| Formula | System | Functional | Remark | Result |
|---|---|---|---|---|
| initially bare SrO-terminated tetragonal SrTiO3(001) surface with 2 Cl in place of each of 5.0 O per nm² | reaction O(surface) + Cl2(g) → 2 Cl(surface) + 1/2 O2(g), lateral cell area of 1.21 nm² | rev-vdW-DF2//r2SCAN+rVV10 | not checked against measurements; a rebuilt layer, which a real surface needn't reach | mean reaction energy between zero coverage and this coverage -1.63 eV |
| Mo(100) surface carrying 10.1 adsorbed bromine atoms per nm², with no termination before adsorption | reaction 1/2 Br2(g) → Br(surface), lateral cell area of 0.79 nm² | RPBE//r2SCAN+rVV10 | r2SCAN+rVV10 missed its lab check; r2SCAN+rVV10's magnetism here may be an artefact | mean reaction energy between zero coverage and this coverage -1.79 eV; mean energy of reaction for raising the coverage from 7.6 per nm² to this value -0.49 eV |
| initially bare NiSi(010) surface (Pnma, shortest axis b) at an adsorbed S coverage of 7.1 nm⁻² | reaction S(g) → S(surface), lateral cell area of 1.13 nm² | rev-vdW-DF2//r2SCAN+rVV10 | not checked against measurements; a rebuilt layer, which a real surface needn't reach; the starting surface has a lower form | mean reaction energy between zero coverage and this coverage -4.82 eV |
| initially bare Au(111), after adsorbing 3.4 Cl per nm² | reaction HCl(g) → Cl(surface) + 1/2 H2(g), 0.87 nm² cell | rev-vdW-DF2//r2SCAN+rVV10 | r2SCAN+rVV10 missed its lab check | mean reaction energy between zero coverage and this coverage -0.17 eV |
| initially clean Ge(100)-p(2×2) with buckled dimers after adsorption of 12.5 S atoms per nm² | reaction H2S(g) → S(surface) + H2(g), lateral cell area of 1.28 nm² | RPBE//r2SCAN+rVV10 | r2SCAN+rVV10 missed its lab check on metals; a rebuilt layer, which a real surface needn't reach | mean reaction energy between zero coverage and this coverage -0.39 eV |
| GaN(0001), with NH2 on three in four of the top Ga atoms and NH3 on the rest, after adsorbing 5.7 HCl per nm² | reaction HCl(g) → HCl(surface, split or whole), 1.05 nm² cell | r2SCAN+rVV10 | not checked against measurements; a rebuilt layer, which a real surface needn't reach; the polar slab has an unscreened field | mean reaction energy between zero coverage and this coverage -1.61 eV; mean energy of reaction for raising the coverage from 3.8 per nm² to this value -1.78 eV |
| Al2O3 (amorphous, initially bare) after HBr adsorption to a surface coverage of 2.7 per square nanometer | reaction HBr(g) → HBr(surface, split or whole), lateral cell area of 1.11 nm² | RPBE//r2SCAN+rVV10 | not checked against measurements; a rebuilt layer, which a real surface needn't reach; one patch of a glass that a learned potential made | mean reaction energy between zero coverage and this coverage -1.41 eV; mean energy of reaction for raising the coverage from 0.9 per nm² to this value -1.10 eV |
| Si(111) (top Si atoms each bonded to one OH) after replacing 7.8 OH/nm² with Cl | reaction OH(surface) + 1/2 Cl2(g) → Cl(surface) + 1/2 O2(g) + 1/2 H2(g), lateral cell area of 1.15 nm² | r2SCAN+rVV10 | this method missed its lab check on metals | mean reaction energy between zero coverage and this coverage 1.39 eV |
| Nb(110) surface carrying 6.5 adsorbed iodine atoms per nm², with no termination before adsorption | reaction HI(g) → I(surface) + 1/2 H2(g), lateral cell area of 0.92 nm² | rev-vdW-DF2//r2SCAN+rVV10 | r2SCAN+rVV10 missed its lab check | mean reaction energy between zero coverage and this coverage -2.65 eV |
| initially bare monoclinic WO3(001), after adsorbing 0.9 HF per nm² | reaction HF(g) → HF(surface, split or whole), 1.08 nm² cell | HSE06//r2SCAN+rVV10 | not checked against measurements | mean reaction energy between zero coverage and this coverage -0.47 eV |